According to DFT-HSE06, a Hf substitutional on Ca (Hf<sub>Ca</sub>) in CaLaN<sub>4</sub> in C2, no. 5 (substituted fraction x = 1/4) has a density of states within about 0.4 eV of the Fermi level of 0.377 states/eV per atom.